{"compound": "MgZnSe2", "space_group": "R-3m", "method": "DFT (LDA)", "enthalpy of formation [eV/atom]": -0.82}
{"compound": "Cr4MgNiO8", "space_group": "F-43m", "method": "DFT-PBEsol", "remark": "doubtful", "enthalpy of formation [eV/atom]": -1.95}